Computed values

Compound & Space group & System & Functional & Remark & Formation energy [eV/atom] & expt. \\
\hline
monoclinic InAlTe$_{3}$ & Cc & - & PBEsol+D3(BJ) & doubtful: it includes the strain energy of another functional's geometry & -0.2 & - \\
Ti3W3Al2C4 & P3m1 & - & DFT-PBEsol & - & -0.5 & - \\
trigonal Pt$_{7}$Cu$_{2}$ & P$\bar{3}$1m & - & DFT (LDA) & doubtful: it includes the strain energy of another functional's geometry & -0.1 & - \\
rhombohedral Sc$_{4}$PtNi$_{3}$ & R$\bar{3}$m & - & DFT (r2SCAN) & - & -0.7 & - \\
Pd8Sn3 & C2/m & - & hybrid DFT (HSE06) & - & -0.7 & - \\
tetragonal OsAl$_{2}$ & I4/mmm & - & DFT (LDA) & - & -0.5 & - \\
Ga2B5N6P & R3m & - & DFT-PBEsol & - & -0.5 & - \\
tetragonal HgP$_{2}$ & P4$_{3}$2$_{1}$2 & - & DFT (LDA) & doubtful: it includes the strain energy of another functional's geometry & 0.0 & - \\
monoclinic MgZnSe$_{2}$ & Pm & - & DFT-PBEsol & - & -0.9 & - \\
tetragonal copper monoxide & I4/m & - & WC & doubtful: it includes the strain energy of another functional's geometry & -0.5 & CuO (C2/c): formation enthalpy -157 kJ/mol (298 K) \\
orthorhombic Ti$_{5}$Nb & Amm2 & - & BEEF-vdW & doubtful: it includes the strain energy of another functional's geometry & 0.1 & - \\
hexagonal RbLuO$_{2}$ & P6$_{3}$/mmc & - & BEEF-vdW & doubtful: it includes the strain energy of another functional's geometry & -2.7 & - \\
rhombohedral lead(II) zirconate & R3c & - & DFT (LDA) & - & -2.8 & - \\
tetragonal V$_{2}$Cu$_{5}$Ni & P$\bar{4}$m2 & - & DFT-PBEsol & - & 0.1 & - \\
orthorhombic TaPdTe$_{5}$ & Cmcm & sheet, 1L & DFT (LDA) & doubtful: it includes the strain energy of another functional's geometry & -0.2 & - \\
rutile SnO2 & P42/mnm & - & DFT (r2SCAN) & - & -1.9 & formation enthalpy -138.8 kcal/mol (rutile) \\
K2PdS2 & Cmc21 & - & DFT-PBEsol & - & -0.9 & - \\
Fe2Co2Ni & I4mm & - & DFT (r2SCAN) & - & 0.0 & - \\
YCo4Sn2Ge4 & I-42m & - & SevenNet-l3i5 (machine-learned potential) & - & -0.4 & - \\
PdAg4Sn & C2/m & - & optB88-vdW & doubtful: it includes the strain energy of another functional's geometry & 0.0 & - \\
orthorhombic MoWCo$_{4}$Ni$_{2}$ & Cmmm & - & r2SCAN+rVV10 & - & 0.1 & - \\
monoclinic Y$_{3}$Sc$_{2}$AlN$_{6}$ & C2/m & - & DFT (r2SCAN) & - & -1.8 & - \\
triclinic Y$_{6}$S$_{3}$Te$_{2}$Se$_{4}$ & P1 & - & rev-vdW-DF2 & - & -1.9 & - \\
SrZn3 & R-3m & - & MACE-MPA-0 (machine-learned potential) & - & -0.2 & - \\
tetragonal RhSn$_{4}$ & I4$_{1}$/acd & - & DFT (r2SCAN) & - & -0.2 & - \\
SrCaY4O8 & Amm2 & - & DFT (r2SCAN) & - & -3.7 & - \\
cubic Ca$_{3}$AlO & Pm$\bar{3}$m & - & DFT (r2SCAN) & - & -1.4 & - \\
Ag2PdO2 & Immm & - & DFT (LDA) & doubtful: it includes the strain energy of another functional's geometry & -0.3 & - \\
monoclinic SnBiSe$_{3}$ & P2$_{1}$/m & - & hybrid DFT (HSE06) & doubtful: it includes the strain energy of another functional's geometry & -0.3 & - \\
rhombohedral Ni$_{2}$Se$_{3}$ & R$\bar{3}$c & - & DFT (r2SCAN) & doubtful: it includes the strain energy of another functional's geometry & -0.3 & - \\
orthorhombic TaPt$_{2}$ & Cmcm & - & hybrid DFT (HSE06) & doubtful: it includes the strain energy of another functional's geometry & -0.9 & - \\
Hf4NiPtSi6 & Fmm2 & - & DFT-PBEsol & - & -0.7 & - \\